Calculated properties

r2SCAN+D3(BJ)-ATM run on Mg3Pd12Ag (P4/mmm), neutral V_{Mg} (site 1 of 2), vs. pure elements, 32 atoms/cell finished: ΔEf = 3.27 eV
MACE-MPA-0 (machine-learned potential) run on YNiCuZn (R3m), neutral Y-on-Cu antisite, 32-atom cell, from the pure elements finished: ΔEf = 0.98 eV
LDA run on Mg6YAg4 (P-6m2), neutral Mg vacancy (4-fold site), 33-atom cell, from the pure elements finished: ΔEf = 1.16 eV
MS-B86bl run on MgRhCoSi (F-43m), neutral Mg_{Co}, vs. pure elements, 32 atoms/cell (remark: doubtful: it includes the strain energy of another functional's geometry) finished: ΔEf = 1.84 eV
PET-MAD-S 1.6 (machine-learned potential) run on LaSc3Al8 (Cm), neutral V_{Sc} (next to 12 Al and 4 Sc), vs. pure elements, 36 atoms/cell finished: ΔEf = 2.51 eV
PET-OMat-S (machine-learned potential) run on Ga3PSb2 (P3m1), neutral Sb vacancy (site 2 of 2), 24-atom cell, from the pure elements finished: ΔEf = 2.28 eV
PET-MAD-S 1.6 (machine-learned potential) run on Sr3Cu2Zn2As4 (P-3m1), neutral V_{As} (4-fold site), vs. pure elements, 33 atoms/cell finished: ΔEf = 3.07 eV
HSE06 run on Cu7GaAl4 (P-1), neutral V_{Al} (next to 3 Al, 8 Cu and 1 Ga), vs. pure elements, 24 atoms/cell (remark: doubtful: it includes the strain energy of another functional's geometry) finished: ΔEf = 0.92 eV
LDA run on Ag3TaSSe3 (R3m), neutral S vacancy, 32-atom cell, from the pure elements (remark: doubtful: it includes the strain energy of another functional's geometry) finished: ΔEf = 3.48 eV
rVV10 run on ordered W0.75Mo0.25S0.5Te1.5 (Pmm2), neutral S_{W} (site 2 of 3), vs. pure elements, 48 atoms/cell finished: ΔEf = 3.12 eV
HSE06 run on SnGe6STe6 (Cm), neutral V_{Ge} (site 6 of 6), vs. pure elements, 42 atoms/cell (remark: doubtful: it includes the strain energy of another functional's geometry) finished: ΔEf = 0.19 eV
SCAN+rVV10 run on MgZnHfO4 (Imma), neutral Zn-on-Hf antisite, 28-atom cell, from the pure elements (remark: doubtful: it includes the strain energy of another functional's geometry) finished: ΔEf = 10.11 eV